Simulation summary

formula & system & theory & remark & result \\
\hline
a-SiO$_2$ with an OH site density of 4.1 sites/nm² & reaction Si(OH)(OtBu)3 → C12H27O4Si* + H* (by O-H scission, opening one of the surface's Si-O bonds; Si(OH)(OtBu)3 = tris(tert-butoxy)(hydroxy)silane), 1.45 nm² cell, gas at 10 Pa & transition-state theory on rev-vdW-DF2//r2SCAN+rVV10 & this method missed its lab check on sticking probabilities; one patch of a glass that a learned potential made; the slab has a lower form & Arrhenius parameter E$_a$ for the rate constant from the adsorbed state at 250 °C 1.18 eV; log10 k$_{fwd}$ (k$_{fwd}$ in s⁻¹, adsorbed reactant) at 250 °C 1.2; log10 of the reverse rate constant in s⁻¹ at 250 °C 2.6; log10 of the forward rate per site in s⁻¹ at 250 °C, ignoring the reverse reaction -1.4 \\
a-Si$_3$N$_4$ surface bearing 4.3 NH$_2$ groups and 4.3 NH groups per nm² & reaction [C5HF6O2]* + Mo(CO)6 → [C5HF6O2]Mo(CO)5* + CO at a full inhibitor layer of hexafluoroacetylacetone (enol) (bound by Hhfac + NH2* → C5HO2F6* + NH3; 1.7 per nm²), less one molecule per cell,, 1.16 nm² cell, gas at 10 Pa & transition-state theory on ωB97M-V//r2SCAN+rVV10 & not checked against measurements; its edge-sharing tetrahedra may be unusually reactive; one patch of a glass that a learned potential made; the slab has a lower form; with estimated vibrations & Arrhenius parameter E$_a$ for the rate constant from the adsorbed state at 250 °C 1.45 eV; log10 k$_{fwd}$ (k$_{fwd}$ in s⁻¹, adsorbed reactant) at 250 °C -1.0; log10 of the reverse rate constant in s⁻¹ at 250 °C 8.3; log10 of the reaction probability per surface collision at 250 °C -10.9 \\